DFT results

G₀W₀@r2SCAN (with r2SCAN's spin-orbit coupling added) run on SbS2 in P21 finished: calculated minimum direct band gap (G0W0+SOC) = 1.94 eV, calculated offset of the smallest direct gap above the band gap in G0W0 with SOC = 0.04 eV
G₀W₀@r2SCAN (with r2SCAN's spin-orbit coupling added) run on TaZrN3 in Ibca finished: calculated minimum direct band gap (G0W0+SOC) = 1.98 eV, calculated offset of the smallest direct gap above the band gap in G0W0 with SOC = 0.00 eV